Calculated properties

Q: What does PBEsol give for Mg6As3P (R-3m, #166)?
A: The hole mass (harmonic mean over directions) is 0.477 m_e, the shear modulus (Hill average) is 34.58 GPa, the Young's modulus (Hill average) is 85.48 GPa, the highest zone-centre vibration of the computed cell is 364.9 cm⁻¹, the Poisson's ratio (Hill average) is 0.236 and the longitudinal speed of sound in a polycrystal is 5.860 km/s.

Q: What does MS2 give for a 2D sheet of magnesium mercury iodide (MgHgI4) (P21/m, #11) (1 ML)?
A: The hole mass (harmonic mean over directions) is 0.764 m_e.

Task: estimate the r2SCAN result for thallium hexachlorostannate (I4/mmm, #139) (remark: doubtful).
Answer: hole mass (harmonic mean over directions) 1.598 m_e

Task: estimate the rev-vdW-DF2 result for Ge4S2TeSe (Cm, #8).
Answer: hole mass (harmonic mean over directions) 0.936 m_e and energy of mixing from Ge2SSe and Ge2STe in the Pmc21 structure 7.545 meV/atom

Q: What does LDA give for Al2CS (P3m1, #156) (remark: doubtful)?
A: The hole mass (harmonic mean over directions) is 0.528 m_e.

Q: What does PBEsol give for yttrium gallium aluminum nitride (Y2Ga3Al3N8) (Pm, #6) (remark: doubtful)?
A: The hole mass (harmonic mean over directions) is 3.396 m_e.

Task: estimate the PBE+D3(BJ) result for tungsten molybdenum selenide (WMoSe4) (Pmma, #51).
Answer: hole mass (harmonic mean over directions) 0.904 m_e

Q: What does rev-vdW-DF2 give for a sheet of CrCl3 (C2/m) (1 layer)?
A: The hole mass (harmonic mean over directions) is 3.186 m_e and the largest spin moment on one atom is 2.843 μB.

Task: estimate the PBE+D3(BJ) result for Ga2TeSe (R3m, #160) (remark: doubtful: the gap is so narrow that the bands may be inverted).
Answer: hole mass (harmonic mean over directions) 0.128 m_e

Q: What does PBE+D3(BJ) give for WMoS2Se2 (Cm)?
A: The hole mass (harmonic mean over directions) is 0.788 m_e.

Task: estimate the WC result for CsRbPdCl6 (F-43m) (remark: doubtful).
Answer: hole mass (harmonic mean over directions) 1.710 m_e

Task: estimate the PBE result for Na4SeO5 (P-1) (remark: doubtful).
Answer: hole mass (harmonic mean over directions) 8.961 m_e